Computed values

Task: estimate the DFT (r2SCAN) result for AlN (P63mc) (wurtzite structure, under a constant hydrostatic pressure of 8 GPa, in shear on (0001) along [1-100], other stresses relaxed, stress and strain counted from the hydrostatic state) (remark: not checked against measurements).
Answer: ideal shear strength τ$_{max}$ (first peak of true stress vs. strain) 20.9 GPa and engineering shear strain at peak shear stress 28 %